First-principles data

PBEsol ΔSCF on r2SCAN+rVV10 geometries gives a C atom (in C8H10ORu; bonded to O and Ru, and to 2 Ru of the surface) of reacted RuCpEt(CO)2 (split into C8H10ORu (on Ru) and CO (on Ru)) on uncovered (0001) face of ruthenium (θ = 0.99 nm⁻²) (remark: not checked against measurements; other products may be lower) a core-level C 1s binding-energy shift (relative to C bonded to O and Ru in gaseous RuCpEt(CO)2, after adding the adsorbate-free surface's work function) of -1.78 eV. r2SCAN ΔSCF on r2SCAN+rVV10 geometries gives a C atom (bonded to 2 H, C and Al; C-C 1.54 Å, C-Al 1.99 Å; one of 2 alike) of intact adsorbed AlEt3 on amorphous Al₂O₃ surface with OH at an areal density of 7.2 nm⁻² (θ = 0.90 nm⁻²) (remark: not checked against measurements; one small patch, and a learned potential made the glass; the surface is metastable, as it has a lower form) a core-level C 1s binding-energy shift (relative to C bonded to 2 H, C and Al in gaseous AlEt3) of -1.52 eV, an initial-state part of the C 1s shift (relative to C bonded to 2 H, C and Al in gaseous AlEt3) of -0.90 eV and a final-state (screening) part of the C 1s shift (relative to C bonded to 2 H, C and Al in gaseous AlEt3) of -0.62 eV. PBEsol ΔSCF on r2SCAN+rVV10 geometries predicts that a C atom (in C10H24MoN3; bonded to 3 H and C; one of 6 alike) of reacted Mo(NtBu)2(NMe2)2 (split into C10H24MoN3 (on Mo) and C2H6N (on Mo)) on uncovered (110) face of molybdenum (θ = 0.65 nm⁻²) (remark: not checked against measurements; other products may be lower) has a core-level C 1s binding-energy shift (relative to C bonded to 3 H and C in gaseous Mo(NtBu)2(NMe2)2, after adding the adsorbate-free surface's work function) of -0.42 eV. HSE06 ΔSCF on r2SCAN+rVV10 geometries predicts that a C atom (bonded to H and 2 C) of intact adsorbed acetylacetone (enol) on hydroxylated monoclinic ZrO2(-111), with 4.5 bridging OH per nm² (coverage 0.75 per nm²) (remark: not checked against measurements; at best metastable, as a reacted form is lower; a bond of the surface opens) has a core-level C 1s binding-energy shift (relative to C bonded to H and 2 C in gaseous Hacac) of -0.87 eV. RPBE ΔSCF on r2SCAN+rVV10 geometries predicts that a C atom (in CF; bonded to F, and to Ru of the surface) of reacted CF3 (split into CF (on Ru) and 2 × F (on Al and Ru)) on bare RuAl(110) (coverage 1.00 per nm²) (remark: not checked against measurements; other products may be lower) has a core-level C 1s binding-energy shift (relative to C bonded to 4 H in gaseous CH4, after adding the adsorbate-free surface's work function) of -0.43 eV. PBEsol ΔSCF on r2SCAN+rVV10 geometries gives a C atom (in C5H5Ru; bonded to H, 2 C and Ru; one of 5 alike) of the adsorbed product of the step O-H* + RuCp2 → O-Ru(C5H5)* + CpH on hydroxylated monoclinic HfO2(-111), with 2.3 terminal OH and 2.3 bridging OH per nm² (coverage 0.76 per nm²) (remark: not checked against measurements; the product may have lower forms) a core-level C 1s binding-energy shift (relative to C bonded to H, 2 C and Ru in gaseous RuCp2) of -0.16 eV. PBEsol ΔSCF on r2SCAN+rVV10 geometries gives a C atom (bonded to 3 H and N; C-N 1.47 Å; one of 6 alike) of intact adsorbed Ti(NMe2)4 on clean NiAl(110) (θ = 1.08 nm⁻²) (remark: not checked against measurements) a core-level C 1s binding-energy shift (relative to C bonded to 3 H and N in gaseous Ti(NMe2)4, after adding the adsorbate-free surface's work function) of -0.68 eV. PBEsol ΔSCF on r2SCAN+rVV10 geometries gives a C atom (in C2H6In; bonded to 3 H and In; one of 2 alike) of reacted InMe3 (split into C2H6FIn (with F from the slab, with no bond to the surface) and CH3 (on Si)) on F-covered Si(100)-p(2×1) with all dimers doubly occupied (one F per dimer Si) (θ = 0.85 nm⁻²) (remark: not checked against measurements; other products may be lower) a core-level C 1s binding-energy shift (relative to C bonded to 3 H and In in gaseous InMe3) of 0.35 eV. HSE06 ΔSCF on r2SCAN+rVV10 geometries gives a C atom (in C4H8O; bonded to H, O and C, and to N of the surface) of reacted butanal (inserted into a surface Si-N bond) on NH₂/NH-terminated a-Si₃N₄ (4.3 NH₂ nm⁻², 4.3 NH nm⁻²) (θ = 0.86 nm⁻²) (remark: not checked against measurements; one small patch, and a learned potential made the glass; the surface is metastable, as it has a lower form; other products may be lower) a core-level C 1s binding-energy shift (relative to C bonded to H, O and C in gaseous butanal) of -2.77 eV. r2SCAN ΔSCF on r2SCAN+rVV10 geometries predicts that a C atom (in C10H18HfNO; bonded to 3 H and C; one of 2 alike) of the adsorbed product of the step O-Hf(C5H5)(NMe2)2* + iPrOH → O-Hf(C5H5)(NMe2)(OiPr)* + HNMe2 (earlier: HfCp(NMe2)3 binds at O-H and loses NMe2 as HNMe2) on α-cristobalite SiO2(101) with 4.9 single silanols per nm² (coverage 0.61 per nm²) (remark: not checked against measurements; the product may have lower forms) has a core-level C 1s binding-energy shift (relative to C bonded to 3 H and C in gaseous iPrOH) of -0.52 eV, an initial-state part of the C 1s shift (relative to C bonded to 3 H and C in gaseous iPrOH) of 0.49 eV and a final-state (screening) part of the C 1s shift (relative to C bonded to 3 H and C in gaseous iPrOH) of -1.01 eV. PBEsol ΔSCF on r2SCAN+rVV10 geometries gives a C atom (in C5MoO5; bonded to O and Mo, and to 3 W of the surface; one of 2 alike) of reacted Mo(CO)6 (split into C5MoO5 (on W) and CO (on W)) on uncovered (110) face of tungsten (θ = 0.88 nm⁻²) (remark: not checked against measurements; other products may be lower) a core-level C 1s binding-energy shift (relative to C bonded to O and Mo in gaseous hexacarbonylmolybdenum, after adding the adsorbate-free surface's work function) of -3.82 eV. RPBE ΔSCF on r2SCAN+rVV10 geometries predicts that a C atom (in CH3Al; bonded to 3 H and Al) of reacted AlMe3 (split into CH3Al (on Co) and 2 × CH3 (on Co)) on uncovered (0001) face of cobalt (θ = 1.19 nm⁻²) (remark: not checked against measurements; other products may be lower; the hole is probably overscreened in this small cell) has a core-level C 1s binding-energy shift (relative to C bonded to 3 H and Al in gaseous AlMe3, after adding the adsorbate-free surface's work function) of -0.81 eV.